DFT-PBEsol gives Ga diffusing along the (10-11)[1-210] STGB of hcp Ru (remark: the same calculation in r2SCAN missed its lab check) an Em of the Ga–vacancy complex on Ru sites, ∥ [1-210] of 2.01 eV and an Em of the Ga–vacancy complex on Ru sites, ∥ [10-1-2] of 2.71 eV.